orthorhombic Cu3InO6 (Cmmm), point defect Cd_Cu (4-fold site), sublattice concentration 1/9 | GGA-PBEsol | D(E) averaged from about 0.4 eV below to about 0.4 eV above E_F: 0.598 states/eV per atom | total spin magnetic moment of the cell: 0.000 μ_B | largest local magnetic moment (spin contribution): 0.000 μ_B